Bi₅SbSe₉, sheet / DFT-HSE06 (remark: doubtful: it includes the strain energy of another functional's geometry) / mixing energy relative to isostructural Sb₂Se₃ and Bi₂Se₃ sheets -1.659 meV atom⁻¹